Simulation summary

Formula; Symmetry; Functional; E_form [eV/atom]
Co6Nb2Ni3V; P6_3mc, hexagonal; DFT-PBE; -0.09
Cs2LiInBr6; P4/mmm; DFT-PBEsol; -1.48
Si2TaTi; Pm, monoclinic; DFT-r2SCAN; -0.38
L21 AlRu2Ta; -; DFT-PBE; -0.73
Mn2ZnCuIn8; P422; DFT-PBE; 0.06
HfNbC2; R-3m; DFT-PBEsol; -0.86
Sr2TiHfO6; P4/mmm; revPBE; -3.21
B2NAs; P-6m2; r2SCAN+rVV10; 0.63